DFT results

LDA gives a slab model of the (010) surface of FeMn5 (thickness of about 11 Å, with substitution of the outermost Mn by Cr) (remark: doubtful) a density of electronic states g(E) within roughly 0.2 eV on either side of the Fermi level of 1.400 states/eV per atom, a spin polarization around the Fermi energy of -3.20 % and a largest single-site spin moment (m_max) of 1.301 Bohr magnetons.
r2SCAN predicts that a (001) slab of Al6Au2Pd (Immm, no. 71) (6.3-Å-thick slab) (remark: doubtful) has a density of electronic states g(E) within roughly 0.2 eV on either side of the Fermi level of 0.407 states/eV per atom.